Computed values

formula  case  functional  remark  result
Si in place of one Mo atom in the top plane of the Mo(100) surface  -  BEEF-vdW on rescaled rev-vdW-DF2 geometries  the same calculation in rev-vdW-DF2 missed its lab check on pure metals  substitution energy (Si taken from solid Si, Mo returned to solid Mo) -1.58 eV; segregation energy (from the like site 4.6 Å deep, negative if this site is favored) -1.48 eV
bare Ru(0001) surface  tetrakis(tert-butoxo)hafnium adsorbed on a full inhibitor layer of ethanol (bound by EtOH → C2H5O* + ½ H2; 5.7 per nm²), A = 1.57 nm² per cell  r2SCAN+rVV10  -  shortest distance from the molecule's H to an inhibitor's H 2.15 Å; height of the precursor's Hf above the undisturbed layer's top heavy atom 3.5 Å; net Bader charge of the adsorbed molecule 0.01 e